DFT results

At the r²SCAN+rVV10//rev-vdW-DF2 level, the reaction Ru(chd)(CO)3* + O* → Ru(CO)3* + cyclo[CH(O)CH2CH2CHCHCH]* on Ru(0001) precovered with 5.0 O per nm² (1.59 nm² cell, chd: 1,3-cyclohexadiene) (remark: the same calculation in rev-vdW-DF2 missed its lab check on clean surfaces' barriers; the layer rearranges into a higher form than its reference, and a lower one may exist; only an estimate, as no saddle converged) shows an energy barrier measured from the isolated adsorbed reactants of 3.00 eV.
According to r²SCAN+rVV10//rev-vdW-DF2, the CH2* + O* → CH* + OH* step on the (110) surface of Mo (remark: the same calculation in rev-vdW-DF2 missed its lab check) has an energy barrier measured from the isolated adsorbed reactants of 1.19 eV.